Computed values

We ran r2SCAN+rVV10 on a shorted capacitor of polar (Pca21) Hf0.5Zr0.5O2 (001) between Hf-ended HfN(111) electrodes (8 cation planes thick, ordered alloy, rock-salt HfN strained to fit the film, abrupt single-domain model, polarization counted from cubic fluorite, polarized from bottom to top, with one O moved from the film's outermost layer into the electrode at the bottom interface, one per 79 Å², neutral cell, planes counted from the interface that the polarization points away from) (remark: not checked against measurements; the electrode is strained by up to 5.3%; the film became distorted at an interface) and found that its g(EF) for cation layer 7 is 0.065 per eV per cation and its g(EF) for cation layer 8 is 0.40 per eV per cation.